cubic aluminum trifluoride, neutral Al_{i} center, 64-atom cell, Al-rich
functional: HSE06
remark: doubtful: it includes the strain energy of another functional's geometry
defect formation energy: 7.89 eV

intermetallic V2MoCr (Fm-3m), neutral vanadium on the Cr site, 32-atom cell, from the pure elements
functional: HSE06
remark: doubtful: it includes the strain energy of another functional's geometry
defect formation energy: -1.08 eV

lithium titanium pyrophosphate (P21), neutral V_{O} center (site 6 of 7), 44-atom cell, from the pure elements
functional: r2SCAN
defect formation energy: 4.53 eV

La4SbTe7 (P-4m2), neutral Te vacancy (site 3 of 5), 24-atom cell, from the pure elements
functional: rMS-RPBEl
remark: doubtful: it includes the strain energy of another functional's geometry
defect formation energy: 0.29 eV

Pt7PdGe2Si6 (Pm), neutral V_{Ge} center (next to 6 Pt and 2 Si), 32-atom cell, from the pure elements
functional: r2SCAN
defect formation energy: 0.51 eV

palladium tin antimonide (Pd2Sn4Sb) (R-3m), neutral Sn_{Sb} center, 28-atom cell, from the pure elements
functional: HSE06
remark: doubtful: it includes the strain energy of another functional's geometry
defect formation energy: -0.10 eV

chromium platinum antimonide (CrPt6Sb) (P4/mmm), neutral V_{Sb} center, 32-atom cell, from the pure elements
functional: r2SCAN
defect formation energy: 1.21 eV

rubidium potassium copper arsenide (RbK3Cu2As2) (Pm), neutral H_{i} center, 32-atom cell, from the pure elements
functional: r²SCAN+D4
defect formation energy: 0.61 eV

Ta3V8Au (P3m1), neutral V vacancy (site 3 of 4), 36-atom cell, from the pure elements
functional: r2SCAN
defect formation energy: 2.51 eV

magnesium lanthanum silicide (Mg2LaSi2) (P4/mmm), neutral Si_{i} center, 40-atom cell, from the pure elements
functional: HSE06
remark: doubtful: it includes the strain energy of another functional's geometry
defect formation energy: 2.51 eV

barium iron tin oxide (Ba3Fe2SnO9) (P4/mmm), neutral V_{O} center (site 4 of 4), 30-atom cell, from the pure elements
functional: HSE06
remark: doubtful: it includes the strain energy of another functional's geometry
defect formation energy: -1.00 eV

rubidium beryllium fluoride (RbBe2F5) (C2), neutral H_{i} center, 32-atom cell, from the pure elements
functional: LDA
remark: doubtful: it includes the strain energy of another functional's geometry
defect formation energy: 2.32 eV